When LiAg$_4$Zn$_4$ (I4/mmm, no. 139) is calculated with DFT-PBEsol, the DOS near E$_F$ (about ±0.2 eV) is 0.255 states/eV per atom, the Hill shear modulus is 27.57 GPa, the Hill-averaged Young's modulus is 75.54 GPa, the C$_{11}$ is 151.4 GPa, the C$_{12}$ is 44.04 GPa and the C$_{13}$ is 89.84 GPa.

When titanium (P6/mmm, no. 191) (-0.5% strain applied along the [0001] axis) is calculated with HSE12s (remark: doubtful: the average over energy may be far from the value at the Fermi level itself, and can even change the other way), the DOS near E$_F$ (about ±0.2 eV) is 0.485 states/eV per atom.